{"formula": "Al5GaN6", "sg": "Cm", "case": "neutral V(N) center (site 4 of 6), periodic cell with 24 atoms", "xc": "revPBE+D3(BJ)", "remark": "doubtful", "net spin magnetisation per cell [μB]": 0.122, "maximum local spin moment [μB]": 0.038}
{"formula": "NbTaK2O6", "sg": "P4/mmm", "case": "neutral V(O) center (next to 2 Nb), periodic cell with 30 atoms", "xc": "DFT (PBEsol)", "remark": "doubtful", "net spin magnetisation per cell [μB]": 0.409, "maximum local spin moment [μB]": 0.117}
{"formula": "Al2GaInO6", "sg": "Cm", "case": "neutral V(Al) center (6-fold site), periodic cell with 30 atoms", "xc": "DFT-LDA", "net spin magnetisation per cell [μB]": 3, "maximum local spin moment [μB]": 0.385}
{"formula": "InScYN3", "sg": "P3m1", "case": "neutral V(Sc) center (site 2 of 2), periodic cell with 36 atoms", "xc": "DFT (PBEsol)", "remark": "doubtful: the moment doesn't fit the electron count, so bands are partly filled on this k-mesh", "net spin magnetisation per cell [μB]": 2.091, "maximum local spin moment [μB]": 0.230}
{"formula": "NbTa3N4O4", "sg": "Cm", "case": "Ti(Ta) center (site 1 of 3), substitution level 1/12", "xc": "DFT (PBEsol)", "net spin magnetisation per cell [μB]": 0.994, "maximum local spin moment [μB]": 0.092}
{"formula": "Cd2CaP2", "sg": "P-3m1", "case": "Al(Cd) center, substitution level 1/12", "xc": "DFT (PBEsol)", "remark": "doubtful", "net spin magnetisation per cell [μB]": 0.427, "maximum local spin moment [μB]": 0.016}
{"formula": "Zr2SSe3", "sg": "P3m1", "case": "Br substituting for Se (site 2 of 3), 1 in 12", "xc": "DFT-LDA", "remark": "doubtful", "net spin magnetisation per cell [μB]": 0.001, "maximum local spin moment [μB]": 0.000}
{"formula": "YAlO3", "sg": "Imma", "case": "neutral Y vacancy, 40-atom cell", "xc": "DFT (PBEsol)", "net spin magnetisation per cell [μB]": 3, "maximum local spin moment [μB]": 0.446}
{"formula": "Ga4SeS3", "sg": "P3m1", "case": "As(Se) center, (0001)-oriented, in-plane biaxial strain of -2.4%, 1 of 4 sites doped", "xc": "PBE+D3(BJ)", "remark": "doubtful: the moment doesn't fit the electron count, so bands are partly filled on this k-mesh", "net spin magnetisation per cell [μB]": 0.556, "maximum local spin moment [μB]": 0.145}
{"formula": "FeMg2ClBr5", "sg": "P3m1", "case": "neutral V(Mg) center (next to 6 Br), periodic cell with 36 atoms", "xc": "HSE06 hybrid DFT", "net spin magnetisation per cell [μB]": 16.2, "maximum local spin moment [μB]": 3.962}
{"formula": "Ti2ZrHfO8", "sg": "Pmm2", "case": "neutral Zr(i) center, periodic cell with 24 atoms", "xc": "HSE06 hybrid DFT", "remark": "doubtful", "net spin magnetisation per cell [μB]": 0.500, "maximum local spin moment [μB]": 0.324}
{"formula": "ZrSiC2", "sg": "P3m1", "case": "B(C) center (site 2 of 6), substitution level 1/24", "xc": "r2SCAN meta-GGA", "net spin magnetisation per cell [μB]": 0.994, "maximum local spin moment [μB]": 0.184}
{"formula": "Mg3S2Se", "sg": "P3m1", "case": "Bi(S) center (site 2 of 2), substitution level 1/8", "xc": "r²SCAN+D3(BJ)", "remark": "doubtful: the moment doesn't fit the electron count, so bands are partly filled on this k-mesh", "net spin magnetisation per cell [μB]": 0.778, "maximum local spin moment [μB]": 0.396}
{"formula": "Zn2CdMg2O5", "sg": "R3m", "case": "Mn(Zn) center (site 1 of 2), doped with 25% manganese", "xc": "DFT (PBE)", "remark": "doubtful: the moment doesn't fit the electron count, so bands are partly filled on this k-mesh", "net spin magnetisation per cell [μB]": 4.812, "maximum local spin moment [μB]": 4.246}
{"formula": "Si2CO6", "sg": "C2", "case": "neutral H(i) center, periodic cell with 36 atoms", "xc": "DFT-LDA", "net spin magnetisation per cell [μB]": 1, "maximum local spin moment [μB]": 0.249}
{"formula": "rock-salt calcium selenide", "case": "neutral Li(i) center, periodic cell with 32 atoms", "xc": "PBEsol+D3(BJ)", "remark": "doubtful", "net spin magnetisation per cell [μB]": 0.297, "maximum local spin moment [μB]": 0.006}
{"formula": "MoW3S4Te4", "sg": "P3m1", "case": "neutral Mo(i) center, periodic cell with 36 atoms", "xc": "rev-vdW-DF2", "net spin magnetisation per cell [μB]": 0.001, "maximum local spin moment [μB]": 0.000}
{"formula": "spinel cadmium chromium selenide", "case": "neutral Cd(Cr) center, periodic cell with 28 atoms", "xc": "DFT (PBEsol)", "net spin magnetisation per cell [μB]": 20, "maximum local spin moment [μB]": 2.937}
{"formula": "MgHgSe2", "sg": "P3m1", "case": "Au(Mg) center, substitution level 1/9", "xc": "DFT (PBEsol)", "remark": "doubtful", "net spin magnetisation per cell [μB]": 0.496, "maximum local spin moment [μB]": 0.085}
{"formula": "Sc3Y2N5", "sg": "I4/mmm", "case": "neutral N vacancy (next to 1 Sc and 5 Y), 50-atom cell", "xc": "DFT (PBE)", "remark": "doubtful", "net spin magnetisation per cell [μB]": 0.353, "maximum local spin moment [μB]": 0.008}
{"formula": "InGaO3", "sg": "Cm", "case": "Hg substituting for In (6-fold site), 1 in 6", "xc": "r2SCAN meta-GGA", "net spin magnetisation per cell [μB]": 1, "maximum local spin moment [μB]": 0.225}
{"formula": "FeCsS2", "sg": "Imm2", "case": "neutral O(i) center, periodic cell with 32 atoms", "xc": "DFT-LDA", "net spin magnetisation per cell [μB]": 0.000, "maximum local spin moment [μB]": 3.086}
{"formula": "silicon dioxide", "sg": "C2", "case": "Sb(Si) center (site 3 of 3), substitution level 1/8", "xc": "DFT (PBE)", "net spin magnetisation per cell [μB]": 1, "maximum local spin moment [μB]": 0.194}
{"formula": "CaSr4Cl10", "sg": "Immm", "case": "neutral Ca(i) center, periodic cell with 30 atoms", "xc": "vdW-DF-cx", "remark": "doubtful: a missing or small moment may come from starting with too little spin, or none", "net spin magnetisation per cell [μB]": 0.000, "maximum local spin moment [μB]": 0.000}